Simulation summary

hybrid DFT (HSE06) gives the (10-10) surface of Ba7Nb(BO3)6 (R-3) (ending in 2 O over BaB2O, from the bulk band edges) an IP of 2.9 eV. DFT (r2SCAN) gives B2Ba4N4O(310) (Cmce) (terminated by N over Ba, from the bulk band edges) an IP of 2.6 eV. DFT (r2SCAN) predicts that B2CdFKO6Zn2(11-20) (P-31c) (terminated by O over O, from the bulk band edges) has an IP of 6.8 eV. hybrid DFT (HSE06) gives C24H22Na2O12P4(001) (P-1) (terminated by Na over O, from the bulk band edges) an IP of 5.5 eV. DFT (r2SCAN) predicts that MgO3Sn2(001) (Pnma) (terminated by O over MgSn, from the bulk band edges) has an IP of 4.4 eV. DFT (r2SCAN) gives the (001) surface of ZnSn2O5 (Cmcm) (ending in O over SnO, from the bulk band edges) an IP of 6.7 eV. hybrid DFT (HSE06) predicts that the (010) surface of InAl2As3 (Cc) (ending in InAlAs2 over As, from the bulk band edges) has an IP of 5.6 eV. DFT (r2SCAN) predicts that calcium carbonate(001) (P-1) (terminated by O over CaC, from the bulk band edges) has an IP of 6.9 eV.